DFT results

crystal	space group	functional	remark	mixing enthalpy with respect to Cm Ta2Mo2S3Se5 and Cm Ta2W2S3Se5 [meV atom⁻¹]
ordered TaMo0.5W0.5S1.5Se2.5	Cm, monoclinic	PET-MAD-S 1.6 (machine-learned potential)	doubtful: it includes the strain energy of another functional's geometry	0.442